Computed values

BaPb2O2Te (#11) | DFT (r2SCAN) | r2SCAN gap without the coupling 1.87 eV
CsHgPdF5 (#74) | DFT (r2SCAN) | r2SCAN gap without the coupling 1.24 eV